Calculated properties

r²SCAN run on Sr2CeCu2S5 in C2/m finished: dNN(Cu–S) = 2.31 angstrom, dNN(Ce–S) = 2.71 angstrom, dNN(Sr–S) = 2.96 angstrom
r2SCAN shifted to the HSE06 gap run on Sr3InAlO6 in R-3c, No. 167 finished: static index of refraction (electronic only) = 1.87, optical dielectric constant = 3.51, n(589 nm) = 1.91, birefringence in the long-wavelength limit = 0.067, Δn(589 nm) = 0.073, constringence = 39